DFT results

With an optimally tuned hybrid (PBE-based, with a spin-orbit correction), we obtain for tetragonal BeGa2SiAs4 (space group I-4, No. 82) a calculated direct–fundamental bandgap difference (optimally tuned hybrid functional) of 0.16 eV.